Simulation summary

compound  space group  case  functional  remark  result
Mo2Se4Te2Zr  -  neutral vacancy on the Mo sublattice (next to 3 Se and 3 Te) in a sheet, cell size N_atoms = 27  HSE06  -  electronic density of states near the Fermi level (within about 0.4 eV) 0.245 states/eV per atom
Y3GeTe2  P-3m1  (10-10) surface, 11.0 Å film  LDA  -  E_vac − EF 3.62 eV
Mg5Zn  R32  -  HSE03  doubtful  electronic density of states near the Fermi level (within about 0.4 eV) 0.294 states/eV per atom
monoclinic GeS3Sc6Se2  C2/m, monoclinic  -  HSE06  -  electronic density of states near the Fermi level (within about 0.4 eV) 0.358 states/eV per atom
MgSc2Fe  P4/mmm  (110) surface, 11.0 Å film  LDA  doubtful: it includes the strain energy of another functional's geometry  specific surface energy 1.55 J/m^2
tetragonal AlZn3  P4/mmm, tetragonal  Ag replacing Zn (next to 4 Al and 8 Zn), site fraction 1/24  AM05  doubtful: it includes the strain energy of another functional's geometry  substitution energy E_sub -0.17 eV
monoclinic Co3GeSi3  Cm, monoclinic  -  SG4  -  electronic density of states near the Fermi level (within about 0.4 eV) 0.757 states/eV per atom
rhombohedral Pt3RhSc3  R-3, rhombohedral  -  r2SCAN  -  length of lattice vector a 12.24 angstrom; unit-cell edge length c 5.553 angstrom